Simulation summary

amorphous SiO2 with 4.1 OH/nm², reaction OH* + pyrrole → NC4H4* + H2O, 1.45 nm² slab cell, gas phase at 10 Pa; transition-state theory on r²SCAN+rVV10 (remark: this method missed its lab check on sticking probabilities; an approximate top, which may be no true saddle; one patch of a glass that a learned potential made; the adsorbed and transition states count from slightly different forms of the surface; the slab has a lower form); log10 of the net rate per site in s⁻¹, ignoring competing reactions (150 °C): -9.6; log10 of the net rate per site in s⁻¹, ignoring competing reactions (250 °C): -7.9; log10 of the net rate per site in s⁻¹, ignoring competing reactions (350 °C): -6.6; log10 of the net rate per site in s⁻¹, ignoring competing reactions (450 °C): -5.7
B1 MgO with 2 substitutional Be on the Mg sublattice per 16-formula-unit supercell, one quasi-random cell, (001) film at 0% biaxial strain, space group Cm; HSE06 on r²SCAN+rVV10 geometries (remark: not checked against measurements); theoretical band gap: 6.4 eV
Si(100)-(2×1), with one H on each dimer atom, MoCl5 adsorbed on a full inhibitor layer of butylphosphonic acid (bound by BuPO3H2 + H* → PC4H10O3* + H2; 5.1 per nm²), 1.18 nm² cell, gas at 10 Pa; transition-state theory on HSE06-D3(BJ)//r²SCAN+rVV10 (remark: not checked against measurements; its electronic state is in doubt; with estimated vibrations); log10 of the equilibrium fractional coverage by the intact molecule, ignoring reactions (400 °C): -8.4
gaseous AlH2(NiPr2), name: (diisopropylamido)dihydridoaluminium; ωB97M-V//ωB97X-D3(BJ) (remark: the ion is at best metastable); Al 3p share of the extra electron's orbital in the relaxed anion: 66 %; Al 3s share of the extra electron's orbital in the relaxed anion: 12 %; N 2p share of the extra electron's orbital in the relaxed anion: 8 %; H 1s share of the extra electron's orbital in the relaxed anion: 7 %; share of the extra electron's orbital in the relaxed anion that lies outside the free atoms' occupied shells: 5 %; root-mean-square radius of the extra electron's orbital in the relaxed anion: 2.4 Å
an isolated pair of neutral Fe and Cd atoms, lowest electronic state found, relative to the separate atoms; scalar-relativistic PBE0 (remark: not checked against measurements); interaction energy (0.3 Å apart): 7979.4 eV; interaction energy (0.35 Å apart): 5366.8 eV; interaction energy (0.4 Å apart): 3737.4 eV; interaction energy (0.45 Å apart): 2691.4 eV; interaction energy (0.5 Å apart): 1979.7 eV; interaction energy (0.6 Å apart): 1050.7 eV
amorphous Al2O3 with 7.2 OH per nm², MoO2Cl2 adsorbed on a full inhibitor layer of butylphosphonic acid (bound by BuPO3H2 + OH* → PC4H10O3* + H2O; 5.4 per nm²), less one molecule per cell,, 1.11 nm² cell; transition-state theory on rev-vdW-DF2//r²SCAN+rVV10 (remark: not checked against measurements; one patch of a glass that a learned potential made; the reference layer relaxed to a lower form; the slab has a lower form; with estimated vibrations); Arrhenius activation energy of molecular desorption (400 °C): 0.81 eV; log10 of the rate constant of molecular desorption in s⁻¹ (250 °C): 10.6; log10 of the rate constant of molecular desorption in s⁻¹ (400 °C): 12.4
SiH2N(C(CH3)(NCH3))(CH3) surface species on iridium (111); RPBE//rev-vdW-DF2 (remark: the same calculation in rev-vdW-DF2 missed its lab check); formation energy (against CH4(g), NH3(g), SiH4(g) and H2(g)): 4.35 eV
SiF4 adsorption complex on hydroxylated wz-ZnO(10-10) (3.0 terminal OH/nm², 3.0 bridging OH/nm², 3.0 H2O/nm²), adsorbed as the whole molecule, 0.75 per square nanometre; r²SCAN+rVV10; deformation energy of the surface: 1.21 eV; deformation energy of the adsorbate: 2.18 eV; interaction energy of the deformed adsorbate and surface: -4.36 eV; nonlocal dispersion term of the adsorption energy: -0.27 eV; zero-point energy change on adsorption: 0.03 eV; highest harmonic wavenumber of the adsorbate: 943 cm-1
anatase TiO2 (100) (bulk I41/amd, free-standing slab, 3 cation layers), clean surface; PBEsol on r²SCAN+rVV10 geometries (remark: not checked against measurements; these methods wrongly put other TiO2 phases below rutile); energy of the crystal that it was cut from relative to the bulk rutile (P42/mnm) phase: -63.4 meV per cation
HfZrO4 in Pc, Ga on Hf's site next to N on O's site, polar orthorhombic phase, Hf and Zr in alternate (001) planes, charge -2, on the O site with 2 Hf at 2.12 to 2.24 Å and 2 Zr at 2.15 to 2.26 Å, atom: Hf with 6 O at 2.04 to 2.30 Å and 1 N at 2.19 Å, 2.2 Å from the defect; r2SCAN meta-GGA; Bader charge of Hf (ground state): 2.63 e; change in the Bader charge of Hf (from the perfect crystal): -0.04 e
bare W(110), reaction Hf(OtBu)4 → C16H35HfO4* + H* (by C-H scission; Hf(OtBu)4 = tetrakis(tert-butoxo)hafnium) at a full inhibitor layer of (dimethylamino)trimethylsilane (bound by SiMe3(NMe2) → SiC5H14N* + ½ H2; 2.0 per nm²), less one molecule per cell,, 1.48 nm² cell; r²SCAN+rVV10; Bader charge of the reacting W atom at the transition state: 0.26 e; Bader charge of the reacting C atom at the transition state: -0.24 e; Bader charge of the reacting H atom at the transition state: -0.16 e
bare monoclinic HfO2(-111), one impact of a neutral 15 eV Ar atom, incident along the normal, on a line that passes 0.80 Å from O 1.2 Å below the top and 1.59 Å from Hf 1.2 Å below the top, slab at 0 K, depths below the host's highest atom, negative above it; r²SCAN molecular dynamics (remark: the total energy wasn't well conserved; one trajectory, not a mean); kinetic energy of the slab (at 53.2 fs): 5.68 eV; kinetic energy of the slab (at 75.5 fs): 4.23 eV; kinetic energy of the slab (at 114.5 fs): 4.51 eV; kinetic energy of the slab (at 132.5 fs): 4.46 eV; kinetic energy of the slab (at 150.5 fs): 6.69 eV; kinetic energy of the slab (at 186 fs): 5.56 eV